| formula | case | functional | remark | infrared intensity (per cell, field normal to the surface) [km/mol] |
|---|---|---|---|---|
| OH-terminated α-cristobalite SiO₂(101) with 4.9 single Si-OH groups per nm² | band of the bend of OH bonded to Si (mixed with the Si-O stretch of OH bonded to Si; motion of the slab's own bonds; the lower in wavenumber of 2 such; one mode per cell) at the reacting site before the step O-MoCl4* + BEt3 → O-MoEtCl3* + BEt2Cl (earlier: MoCl5 binds at O-H and loses Cl as HCl), simulation cell of 1.6 nm² | rev-vdW-DF2 | not checked against measurements | 0.9 |